* Bi2Ge2S5 (P-3m1), Bi vacancy: HSE06 (remark: By its imaginary polar vibration the perfect crystal would distort at 0 K, and these numbers are for the undistorted form) ε(3-/1+) − Ev 0.11 eV, Ec − ε(3-/1+) 0.87 eV
* P₂Sr (P2₁/c, monoclinic), (001) facet, terminated by half a plane of Sr, with P beneath, from the bulk band edges: HSE06 ionization energy 3.92 eV
* B₆Ba₆O₁₈SrZr (R-3, rhombohedral), (02-21) facet, B-terminated, with O beneath, from the bulk band edges: HSE06 ionization energy 5.92 eV
* orthorhombic SbZn (Pbca, orthorhombic), hydrogen interstitial, at the allowed chemical potentials that minimize its formation energy: r²SCAN with HSE06 band edges formation energy at the VBM for charge state +1 1.55 eV, formation energy at the VBM for charge state -1 1.89 eV
* C₂H₆ClCuSe (P2₁/c, monoclinic): r²SCAN+rVV10 centre-to-centre layer separation in the crystal 6.99 Å, distance of closest approach between atoms of different layers 2.41 Å
* hafnon (HfO₄Si), nitrogen–silicon complex (N_O–Si_Hf): r²SCAN (remark: N_O–Si_Hf(+4) may not be converged) complex binding energy for (N_O-Si_Hf)•••• from N_O•••• + Si_Hf× (positive = bound) 3.43 eV
* AlAs₂K₃ (P-1, triclinic), thulium-for-potassium substitution, Wyckoff 2i, x = 0.46, y = 0.42, z = 0.31, growth conditions giving the defect its lowest formation energy: r²SCAN+rVV10 with HSE06 band edges (remark: further charges may be stable) formation energy at the VBM for charge state +2 0.07 eV, formation energy at the VBM for charge state +1 0.71 eV, formation energy at the VBM for charge state 0 1.60 eV
* MoO₃ (Pc, monoclinic), (010) facet, O-terminated, with MoO beneath, from the bulk band edges: HSE06 electron affinity 5.97 eV [experiment: MoO3 (Pnma): electron affinity = 6.4 eV]